Computed values

According to GGA-PBEsol, MgSnF6 (space group R-3) has an elastic constant C33 of 76.72 GPa, an elastic constant C44 of 40.55 GPa, a longitudinal speed of sound in a polycrystal of 3.744 km/s, a transverse speed of sound in a polycrystal of 2.648 km/s and an elastic Debye temperature of 356.8 K.
According to AM05, CaCuAuGeS$_4$ (space group C2, No. 5) (remark: doubtful: it includes the strain energy of another functional's geometry) has an energy of formation of -0.6 eV per atom.
According to r²SCAN, Cd$_2$SnS$_2$Te (space group I4/mmm, No. 139) (at the lattice parameters of Pb$_2$SnS$_2$Te) has a density of states within about 0.2 eV of the Fermi level of 0.120 states/eV per atom.
According to DD-r2SCANH, barium bismuth oxide (Ba$_2$Bi$_2$O$_5$) (space group Ima2, No. 46) has a theoretical band gap of 3.0 eV.
At the GGA-PBEsol level, Mg2SnSiN4 (space group I-42m) shows an energy of formation of -0.8 eV per atom.
According to r2SCAN-L, V$_5$CuOs$_4$ intermetallic (space group P4/mmm, No. 123) (at the lattice parameters of V$_5$CuFe$_4$) has a density of states within about 0.2 eV of the Fermi level of 1.111 states/eV per atom.
According to B3PW91, rhodium bismuth selenide (RhBiSe) (space group P2$_1$3, No. 198) has a theoretical band gap of 1.4 eV.
At the GGA-PBEsol level, ordered Sn$_{0.25}$Ge$_{0.75}$Te (space group Pmmm, No. 47) (at a pressure of 0.5 GPa) shows a volume of 27 Å³ per atom.
At the GGA-PBEsol level, tantalum arsenide (TaAs$_2$) (space group C2/m, No. 12) (-1.5% uniaxial deformation along [010]) shows a theoretical band gap of 0.0 eV.
According to r²SCAN, nickel silver manganese oxide (NiAg$_2$Mn$_2$O$_6$) (space group R3, No. 146) (at a pressure of 4 GPa) has a largest spin moment on one atom of 2.830 μB.
According to PET-OMat-S (machine-learned potential), CoIn6 (space group P4/mmm) (-1% uniaxial strain along [100]) has a volume of 24 Å³ per atom.
According to HSE, Sc2Se3 (space group Fddd) (-1% biaxial strain in the (001) plane) has a volume of 24 Å³ per atom.
According to PBEsol+D3(BJ), φ-AgIn$_2$ (space group I4/mcm, No. 140) (+1.5% uniaxial deformation along [110]) has a theoretical band gap of 0.0 eV. Experimentally, unstrained AgIn2 (C16, I4/mcm) has a band gap of 0 eV (a metal, no gap).
According to r²SCAN, TlSb2 (space group P6/mmm) (on the lattice of TlBi2) has a density of states within about 0.2 eV of the Fermi level of 0.516 states/eV per atom.
According to HSE06+D3(BJ), C10H16N2O3Te4 (space group C2/c) has a volume of 13 Å³ per atom.
According to PET-OMat-S (machine-learned potential), Cr4Al (space group I4/m) has a volume of 12 Å³ per atom.